Calculated properties

We ran RPBE on rescaled PBEsol geometries on ruthenium as a solute on the (110) face of W [No. 229] (unreconstructed vicinal (5 4 -1) surface, steps along [1-11], terrace width 11.6 Å, one Ru per 8.2 Å of step length, Ru substituting for a step-edge W atom) and found that its magnetic moment of Ru is 0.0 μB.